{"formula": "beta-GaS", "case": "2D sheet, 3 layers", "xc": "LDA", "hole eff. mass (directional harmonic avg.) [m_0]": 5.523}
{"formula": "Co", "sg": "Fm-3m", "case": "(110) surface, 8.6 Å film", "xc": "MEAM (force field)", "surface energy σ [J m⁻²]": 2.2, "expt.": "Co (Fm-3m): mean surface energy 1.95 J/m² (solid-vapour, near melting point)"}
{"formula": "VHfSe4", "sg": "No. 14", "xc": "r2SCAN", "mean density of states in a window of roughly ±0.4 eV centred on EF [states/eV per atom]": 0.402, "spin polarization near EF [%]": 73.78, "max. atomic spin moment ms [μB]": 1.525}
{"formula": "Sn3PbO8", "sg": "No. 65", "case": "(010)-oriented surface, 10.4 Å film", "xc": "revPBE+D3(BJ)", "remark": "doubtful: it includes the strain energy of another functional's geometry", "surface energy σ [J m⁻²]": 1.3}
{"formula": "CdZnMg10O12", "sg": "No. 2", "xc": "SevenNet-0+D3(BJ) (machine-learned potential)", "GH [GPa]": 84.99, "Young's modulus (Voigt–Reuss–Hill average) [GPa]": 213.8, "maximum zone-centre vibrational frequency of the computational cell [cm⁻¹]": 642.2, "mixing energy relative to Mg5ZnO6 and Mg5CdO6 in the C2/m structure [meV atom⁻¹]": 5.424}
{"formula": "alpha-quartz SiO2", "sg": "P3221", "case": "(0001) surface, 7.3 Å film", "xc": "LDA", "remark": "doubtful: it includes the strain energy of another functional's geometry", "surface energy σ [J m⁻²]": 2.5, "expt.": "SiO2 (quartz, P3121): mean surface energy 0.78 J/m² (powder)"}
{"formula": "W2Nb", "sg": "No. 69", "case": "(100)-oriented surface, 8.0 Å film", "xc": "r2SCAN", "remark": "doubtful: it includes the strain energy of another functional's geometry", "surface energy σ [J m⁻²]": 3.7}
{"formula": "InSc2AlO6", "sg": "R3", "xc": "PBEsol", "electron band mass [m_0]": 0.46}